Simulation summary

FeRhO<sub>3</sub> (P6<sub>3</sub>/mmc, No. 194) | r2SCAN+U | incompressibility 214 GPa
Lu<sub>2</sub>Ni<sub>9</sub>Al (Cmmm, No. 65) | r²SCAN | G 79 GPa | modulus of elasticity 204 GPa
Zr<sub>2</sub>Nb<sub>4</sub>Mn<sub>12</sub>Ga<sub>9</sub>C<sub>9</sub> (C2/m, No. 12) | PBEsol | G 108 GPa | modulus of elasticity 271 GPa
Ba<sub>2</sub>Nb<sub>2</sub>O<sub>5</sub> (Cmmm, No. 65) | r²SCAN | net magnetic moment μ 0.0 μB/atom
double perovskite Cs2BiCuCl6 (Fm-3m) | HSEsol | calculated band gap E<sub>g</sub> 2.1 eV
Fe6Ir2GaGe3 (P-6m2) | r²SCAN | calculated density 10.49 g cm⁻³ | decomposition energy (negative if stable) 167 meV/atom | atomization energy per atom 4.76 eV per atom | N(E<sub>F</sub>) 0.50 per eV per atom
La<sub>2</sub>WO<sub>5</sub>(O<sub>2</sub>) (P3, No. 143) | r2SCAN+rVV10 | atomic volume 13 Å³/atom
AuBO<sub>2</sub> (P2<sub>1</sub>/c, No. 14) | r²SCAN | E<sub>f</sub> -1.5 eV per atom
Ni<sub>2</sub>NbO<sub>5</sub> (P2, No. 3) | r2SCAN+U | E<sub>f</sub> -1.9 eV per atom
KBe<sub>5</sub>Al<sub>4</sub>B<sub>11</sub>O<sub>28</sub> (101) (P2, No. 3) | r²SCAN | E<sub>surf</sub> 1.4 J/m²
silver aluminum telluride (Pmc2<sub>1</sub>, No. 26) | r²SCAN | G 17 GPa | modulus of elasticity 45 GPa
CuPdO<sub>2</sub> (P2/m, No. 10) | r2SCAN+U | decomposition energy (negative if stable) 37 meV/atom
Cu<sub>2</sub>CdSiS<sub>4</sub> (Pmn2<sub>1</sub>, No. 31) | r²SCAN | E<sub>f</sub> -0.6 eV per atom
Ti<sub>5</sub>B<sub>8</sub>N (R-3m, No. 166), compare: mixture | LDA | V<sub>0</sub> (LDA) 8.32 Å³/atom | LDA formation energy -1.257 eV per atom
KAl23O34 (Amm2) | HSE06 | calculated band gap E<sub>g</sub> 3.2 eV
Ba<sub>2</sub>BeP<sub>2</sub> (Ibam, No. 72) | SCAN | calculated band gap E<sub>g</sub> 0.8 eV
B<sub>3</sub>AsP<sub>2</sub> (Imm2, No. 44) | diffusion Monte Carlo on cohesion (with LDA's fixed nodes, against r2SCAN+rVV10) | change in cohesive energy on going from DFT to diffusion QMC -0.20 eV per atom
CrFe<sub>3</sub>B<sub>3</sub> (Pnma, No. 62) | r²SCAN | incompressibility 237 GPa
Li<sub>4</sub>Mn<sub>8</sub>Fe<sub>3</sub>AlO<sub>16</sub> (P-4m2, No. 115) | r2SCAN+U | max. atomic moment 3.98 μB | μ_0M_s 0.75 T | E(lowest non-FM order) − E(FM) -198 meV per magnetic atom
Mg3TaO5 (P21/m) | r²SCAN | calculated density 5.99 g cm⁻³ | decomposition energy (negative if stable) 146 meV/atom | atomization energy per atom 5.88 eV per atom
CoGa2Al (Cmcm) | r²SCAN | incompressibility 118 GPa
Y3Fe4Ge2Si4 (Cmmm) | r²SCAN | calculated density 5.71 g cm⁻³ | atomization energy per atom 4.98 eV per atom | N(E<sub>F</sub>) 0.344 per eV per atom
GaCl<sub>2</sub>F (P-1, No. 2) | r2SCAN+rVV10 | atomic volume 21 Å³/atom
CsBiMoSe<sub>5</sub> (P1, No. 1) | r²SCAN | E<sub>f</sub> -0.7 eV per atom
V<sub>9</sub>Cr<sub>3</sub>Ni<sub>4</sub> (P-42m, No. 111) | PBEsol | E<sub>f</sub> -0.1 eV per atom
AgAsSe<sub>3</sub> (P2<sub>1</sub>/c, No. 14) | r2SCAN+rVV10 | calculated density 5.49 g cm⁻³ | decomposition energy (negative if stable) 40 meV/atom | atomization energy per atom 2.94 eV per atom
FeTcO<sub>3</sub> (Cc, No. 9) | r2SCAN+U | incompressibility 210 GPa
CoMnSe<sub>3</sub> (C2/m, No. 12) | r2SCAN+rVV10 | max. atomic moment 3.81 μB | μ_0M_s 0.50 T | absolute value of the spin polarization at E<sub>F</sub> 89 % | E(lowest non-FM order) − E(FM) 24 meV per magnetic atom
iron mononitride (F-43m, No. 216) | r²SCAN | calculated density 5.30 g cm⁻³ | atomization energy per atom 4.88 eV per atom
Ti4MnInGa2 (P4/mmm), double counting: fixed, bands: r2scan, kelvin: 600 | r2SCAN+DMFT at 600 K with a fixed double counting, paramagnetic | DMFT-calculated electronic gap of the paramagnet 0.0 eV | m*/m<sub>band</sub> (DMFT) 1.43 | Sommerfeld constant per formula unit calculated within DMFT 37.2 mJ/(mol K²) | largest long-time local moment (z component, paramagnetic DMFT) 0.66 μB | maximum root-mean-square z component of the instantaneous local moment in DMFT 1.93 μB
GaAlO<sub>3</sub> (R32, No. 155) | r2SCANh | E<sub>f</sub> -2.7 eV per atom
MgCu (110) (Pm-3m, No. 221) | r²SCAN | WF 4.0 eV